{"formula": "monoclinic Sr₂AuGaS₄", "sg": "C2/m, No. 12", "case": "non-spin-polarized", "xc": "r2SCAN", "average volume per atom [Å³/atom]": 25.4}